Simulation summary

- Au$_{5}$Ag$_{5}$Sn$_{2}$ (C2/m, #12), point defect $\mathrm{Cd_{Au}}$ (next to 7 Ag, 3 Au and 2 Sn), 1 in 15: HSE near-Fermi-level density of states (DOS, window half-width ≈ 0.4 eV) 0.233 states/eV per atom
- arsenic(III) oxide, neutral point defect $\mathrm{V_{O}}$ (site 2 of 3) in a sheet, 20-atom cell: LDA calculated largest energy gap near the Fermi level 2.521 eV, calculated ε(lowest unoccupied) − ε(highest occupied) 2.521 eV
- Sr$_{3}$Pd$_{2}$Sn$_{3}$ (010) surface (C2/m, #12), 9.3 Å film: GGA-PBEsol γ$_{surf}$ 1.0 J m-2
- PdCuZn$_{2}$ (P4/mmm, #123), neutral point defect $\mathrm{Cu_{Zn}}$, 32-atom cell, from the pure elements: r²SCAN formation enthalpy 0.3 eV
- GaSF (P3m1, #156), freestanding sheet, 4 layers: HISS calculated energy gap 0.0 eV
- Sc2TiMnSi2 (P-4m2), Cr substituting for Mn, 1 in 4: SevenNet-l3i5 (machine-learned potential) energy of substitution 0.1 eV
- TiRh$_{2}$Co (C2/m, #12): GAM near-Fermi-level density of states (DOS, window half-width ≈ 0.4 eV) 1.133 states/eV per atom, spin polarization near the Fermi level -55.33 %, max. atomic spin moment m$_{s}$ 1.978 Bohr magnetons
- AlB2-type gadolinium diboride: LDA near-Fermi-level density of states (DOS, window half-width ≈ 0.2 eV) 0.413 states/eV per atom, average band velocity magnitude at E$_{F}$ 5.289 10⁵ m/s, spin polarization near the Fermi level -35.27 %, max. atomic spin moment m$_{s}$ 7.272 Bohr magnetons